Calculated properties

We ran PBE on a neutral Ga antisite on the P site in GaAl4PAs4 (space group R3m) (40-atom cell) and found that its mean outward relaxation of the nearest neighbours around the defect is 0.103 Å and its largest host-atom relaxation distance is 0.127 Å.
We ran PBEsol on the (11-20) surface of Cd2PI (space group P3m1) (6.5 Å film) and found that its ionization potential is 5.41 eV.